Simulation summary

magnesium vanadium oxide (MgV3O7) (Pnma, #62), (010) face, on: anion / r²SCAN+U / E_ads(H) on an anion: -0.71 eV
pyrophanite (manganese metatitanate), (0001) face, on: anion, u: Ti 3 / r²SCAN+U with 3 eV on Ti / E_ads(H) on an anion: 0.56 eV
orthorhombic trinickel bis(arsenate), (130) face / r²SCAN+U / E_ads(H) on an anion: -1.12 eV
YPS (P2_1/m, #11), (001) face / r2SCAN meta-GGA / E_ads(H) on an anion: 1.39 eV